With PBEsol, we obtain for orthorhombic ordered Mg0.75Cd0.25O (Pmm2, #25) a directionally averaged hole effective mass (harmonic mean) of 0.973 m0, a G_H of 45.52 GPa, an E_VRH of 121.8 GPa, a Poisson's ratio (Hill) of 0.338 and a polycrystalline longitudinal elastic wave velocity v_l of 6.641 km s⁻¹. Calculations on rhombohedral TiTaAuC (R3m, #160) with PBEsol yield a Debye temperature Θ_D from the average sound velocity of 340.0 K. With SevenNet-0 (machine-learned potential), we obtain for rhombohedral CoIr3Sb4Se4 (R3, #146) (in the unit cell of CoIr3Sb4Te4) (remark: without LO-TO splitting) a highest optical phonon frequency at Γ of 158 1/cm. Calculations on triclinic zinc monoantimonide (P-1, #2) with PBEsol yield a density of states within about 0.2 eV of the Fermi energy of 0.087 states/eV per atom.